Calculated properties

YFe11Si in C2/m by r²SCAN + spin-orbit coupling -> Y orbital magnetic moment (spin quantization axis along [1 0 −0.05]) -0.007 μ_B, Si orbital magnetic moment (spin quantization axis along [1 0 −0.05]) -0.002 μ_B, Y orbital magnetic moment (spin quantization axis along [0.59 0 1]) -0.004 μ_B, Si orbital magnetic moment (spin quantization axis along [0.59 0 1]) -0.002 μ_B
RbCeAuS3 in Cmcm, 197Au Mössbauer spectrum by r²SCAN+rVV10 -> electric quadrupole splitting at the gold nucleus -1.79 mm/s, V_zz at the Au nucleus -16.8 ×10²¹ V/m², quadrupole asymmetry parameter for gold 0.18